According to HSE, scheelite-type O4SiZr(001) surface (terminated by 2 O, with ZrSi beneath, from the bulk band edges) has a valence band maximum below the vacuum level of 8.73 eV.

At the r2SCAN with HSE06 band edges level, the Th_Rb defect in rubidium thorium molybdenum oxide Rb4ThMo4O16 in C2/c, monoclinic (8f lattice site located at 0.11, 0.25, 0.21) (remark: further charges may be stable) shows a zero-phonon line energy E_ZPL for capture of a hole by the defect with charge +2 of 3.61 eV, a reorganisation energy λ for hole capture by a centre of charge +2 of 1.28 eV, a mean phonon energy E_ph for capture of a hole by the +2 charge state of 65 meV, a classical activation energy for non-radiative capture of a hole by the defect with charge +2 of 1.05 eV, a free-to-bound emission peak (radiative hole capture, initial q = +2) of 2.33 eV and an emission linewidth at 300 K for hole capture by the +2 charge state of 0.74 eV.

At the HSE level, the (001) surface of LaPS in Pnma (ending in S over S and La, from the bulk band edges) shows a valence band maximum below the vacuum level of 5.34 eV.

At the r²SCAN level, the (010) surface of Rb2ZnH4 in Pnma (ending in H over Rb2ZnH2) shows a surface formation energy of 0.27 J/m2.

At the r²SCAN level, the (10-11) surface of Zr3C2N in P-3m1 (ending in half a plane of Zr over C, Zr and N) shows a surface formation energy of 2.50 J/m2.

According to r²SCAN, the (101) surface of Zr-Ag compound Zr2Ag in I4/mmm, tetragonal (Zr-terminated, with Zr beneath) has a work function Φ of 3.52 eV.

At the r²SCAN level, the (100) surface of dysprosium chromium boride DyCrB4 in Pbam, orthorhombic (terminated by B (out of DyCrB2), with B, DyCrB (out of DyCrB2) and B beneath) shows a surface formation energy of 3.16 J/m2.

At the r2SCAN+rVV10 with HSE06 band edges level, the Li_Sr defect in GeSe4Sr2 in Ama2, orthorhombic (Wyckoff site 4b, x = 0.25, y = 0.19, z = 0.45) (remark: further charges may be stable) shows a ZPL of the conduction-band-to-defect transition (initial charge state 0) of 2.07 eV, an E_rel (e⁻ capture at q = 0) of 0.54 eV, a ⟨ħω⟩ (e⁻ capture, initial q = 0) of 19 meV, a Huang–Rhys factor S (lower bound, electron capture, q = 0) of 28.2, a classical activation energy for non-radiative electron capture by a centre of charge 0 of 1.09 eV and a vertical emission energy for radiative electron capture by the 0 state of 1.53 eV.

According to r2SCAN with HSE06 band edges, the V_Rh defect in mercury rhodium selenide HgRh2Se4 in Fd-3m, cubic (optimal growth conditions for forming the defect) has a formation energy in the +1 charge state with the Fermi level at the valence band maximum of 2.20 eV, a formation energy in the 0 charge state with the Fermi level at the valence band maximum of 2.61 eV, a formation energy in the -1 charge state with the Fermi level at the valence band maximum of 2.76 eV, a formation energy in the -2 charge state with the Fermi level at the valence band maximum of 3.54 eV and a formation energy in the -3 charge state with the Fermi level at the valence band maximum of 4.45 eV.

According to r²SCAN, Ba2La2O12W2Zn(01-12) surface in R-3, rhombohedral (O-terminated, with La beneath) has an energy of occupied surface states above the valence band maximum of 0.36 eV and a half the trace of the surface stress tensor (tensile positive) of 0.2 N/m.

At the r2SCAN+U level, double perovskite Bi2MnNiO6(001) surface in P21/c, monoclinic (BiO-terminated, with O beneath) shows an energy separation of unfilled surface states below the conduction-band bottom of 0.26 eV and a half the trace of the surface stress tensor (tensile positive) of 2.0 N/m.

According to r²SCAN, the V_La^× defect in lanthanum niobium oxide La5Nb2O12 in C2/m, monoclinic (4i, frac. coords. 0.31 0 0.67, μ_La at the La-rich limit) (remark: Another defect let the crystal relax to a form that is 5 meV per atom lower, so the crystal is unstable at 0 K) has an E_f of 6.60 eV.

At the r²SCAN level, dilute-limit As incorporation in molybdenum germanide Mo5Ge3 in I4/mcm, tetragonal (remark: it replaces Ge) shows a solution energy at the solubility limit of 0.65 eV and a ΔV on adding the solute of -0.2 Å³ per solute atom.

At the HSE level, the (101) surface of zinc aluminum chromium sulfide ZnAlCrS4 in Imma, orthorhombic (terminated by a half-occupied layer of Al, with Zn beneath, from the bulk band edges) shows a CBM depth below vacuum of 3.07 eV.

According to r²SCAN, perovskite-type BPrRh3(110) surface (terminated by a half-occupied layer of Rh, with PrRhB beneath) has a surface formation energy of 1.98 J/m2.

At the HSE level, the N_i defect in ordered Sc0.125Ga0.875N in Cm, monoclinic shows a ZPL of the conduction-band-to-defect transition (initial charge state +1) of 1.75 eV, an E_rel (e⁻ capture at q = +1) of 0.93 eV, a vertical emission energy for radiative electron capture by the +1 state of 0.82 eV and a free-to-bound emission linewidth at 300 K (electron capture in charge state +1) of 0.73 eV.

At the r2SCAN+U level, the (001) surface of calcium iron oxide CaFe4O6 in Cmcm, orthorhombic (O-terminated, with Fe beneath and, on the other side, CaO-terminated, with O beneath) shows an average surface energy of the two slab faces of 1.29 J/m2 and a mean direction-averaged surface stress (tensile positive) of -0.8 N/m.

At the r2SCAN with HSE06 band edges level, the Pt_i defect in magnesium platinum oxide Mg2Pt3O8 in C2/m, monoclinic (remark: further charges may be stable) shows a number of unpaired spins in charge state +2 of 0.00, a number of unpaired spins in charge state 0 of 0.00 and a number of unpaired spins in charge state -1 of 1.

At the r2SCAN+rVV10 with HSE06 band edges level, the V_Al defect in gallium aluminum antimonide Ga2AlSb3 in I-4m2, tetragonal shows a number of unpaired spins in charge state -2 of 1 and a number of unpaired spins in charge state -3 of 0.00.

According to r²SCAN, interstitial Zr diffusion in gallium phosphide GaP (q=+1, unpaired electrons: 3) (remark: If the spin changes on the way, to 1 unpaired electrons, the barrier in r2SCAN could be as low as 1.49 eV; If the spin changes on the way, to 1 unpaired electrons, the barrier in HSE06 could be as low as 1.59 eV) has a ΔE_m for three-dimensional migration of 2.33 eV.

According to r²SCAN, the (100) surface of palladium phosphide PdP3 in Im-3, cubic (P-terminated, with Pd beneath) has a work function Φ of 5.12 eV.

According to r²SCAN, a small hole polaron in yttrium copper selenide YCuSe2 in C2/m, monoclinic (remark: no self-trapped carrier was found) has a self-trapping energy E_ST of 0.00 eV.

At the r2SCAN+rVV10 with HSE06 band edges level, the V_S defect in AsS2Sb2 in C2/m, monoclinic (Wyckoff position 4i (0.4, 0, 0.07), at the chemical potential limit that most favours the defect) shows a formation energy in the +2 charge state with the Fermi level at the valence band maximum of 1.01 eV, a formation energy in the +1 charge state with the Fermi level at the valence band maximum of 0.95 eV and a formation energy in the 0 charge state with the Fermi level at the valence band maximum of 0.88 eV.

According to HSE, In2Na3O12P3(100) surface in C2/c, monoclinic (O-terminated, with 2 O beneath, from the bulk band edges) has a valence band maximum below the vacuum level of 8.85 eV.

According to r2SCAN+rVV10, ClIPa in C2/m, monoclinic has a magnitude of m_s(Pa) with SOC of 0.84 μB.

Experiment gives Al2Ca2O5 (amorphous) a formation enthalpy of -695 kcal/mol (298 K, glass). According to r²SCAN, brownmillerite Al2Ca2O5 has an E_form of -3.31 eV atom⁻¹.

According to r2SCAN+U+rVV10, CdI2-type I2V(10-13) surface in P-3m1, trigonal (I-terminated, with I, V and I beneath) has a surface relaxation Δz of the outer I atoms (relative to the slab center, outward positive) of -0.25 Å.

According to r²SCAN, the (111) surface of Fe-V-Sn compound Fe2VSn in Fm-3m, cubic (Sn-terminated, with Fe beneath and, on the other side, Fe-terminated, with V beneath) has an average surface energy of the two slab faces of 1.93 J/m2 and a mean direction-averaged surface stress (tensile positive) of 1.8 N/m.

According to r2SCAN+rVV10, ordered CdTe0.25Se0.75(110) surface in P-43m, cubic (Cd2TeSe-terminated, with Cd2Se2 beneath and, on the other side, Cd2Se2-terminated, with Cd2TeSe beneath) has an average surface energy of the two slab faces of 0.43 J/m2 and a mean direction-averaged surface stress (tensile positive) of 0.3 N/m.

At the r2SCAN with HSE06 band edges level, the N_Al defect in Al5C3N in P63/mmc, hexagonal (4f (1/3, 2/3, z) with z = 0.05) (remark: further charges may be stable) shows an emission linewidth at 300 K for hole capture by the -3 charge state of 0.50 eV.

At the r²SCAN level, As2Ni5O12 in C2/m, monoclinic shows a net magnetic moment μ of 0.00 Bohr magnetons per atom.

According to HSE, the Er_i defect in Er2Ge2O7 in P41212, tetragonal (remark: 4f levels left out) has a transition level (3+/+) above E_v of 3.55 eV and a transition level (3+/+) below E_c of 2.23 eV.